| crystal | symmetry | system | method | principal ¹³C hyperfine value (smallest in size) [MHz] | principal ¹³C hyperfine value (middle in size) [MHz] | principal ¹³C hyperfine value (largest in size) [MHz] | core-polarization part of the isotropic ¹³C hyperfine coupling [MHz] |
|---|---|---|---|---|---|---|---|
| 4H-SiC | P6₃mc | C(Si)–Si(C) pair, 4H polytype, charge +1, spin 1/2, on the hexagonal site of C and the quasi-cubic site of Si, about Cs symmetry, nucleus: C with 4 Si at 1.85 to 1.90 Å, 3.2 Å from the atom with the most spin, mean of 2 alike | HSE06 | 1.37 | 1.78 | 10.6 | -3.09 |
| diamond (C) | - | Fe(C) center, charge +1, spin 1/2, about D2d symmetry, nucleus: C with 4 C at 1.54 to 1.55 Å, 2.96 Å from the atom with the most spin, mean of 12 alike | HSE06 | 0.58 | -2.00 | -2.45 | 0.22 |
| beta-Si3N4 | P63/m | C on Si's site next to Ti on Si's site, charge +1, spin 1/2, about C1 symmetry, nucleus: C with 3 N at 1.36 to 1.39 Å, part of the defect, 2.6 Å from the atom with the most spin | HSE06 | -0.54 | -0.74 | 1.92 | -0.11 |